Calculated properties

Compound; System; Theory; Remark; Areal density of contacts from the film's Nb to the electrode's Pt [per nm²]; Shortest length of contacts from the film's Nb to the electrode's Pt [Å]; Mean length of contacts from the film's Nb to the electrode's Pt [Å]
short-circuited Pt/BaTiO3/Pt heterostructure (tetragonal P4mm film, all layers (001)-oriented); 17 cation planes thick, ending in TiO2, fcc Pt strained to fit the film, abrupt single-domain model, with Nb in place of all the outermost cations at its top interface, polarized toward the top interface, reached by spontaneous reversal from the opposite polarity, at the interface that the polarization points toward; r2SCAN+rVV10; not checked against measurements; 6.4; 2.41; 2.41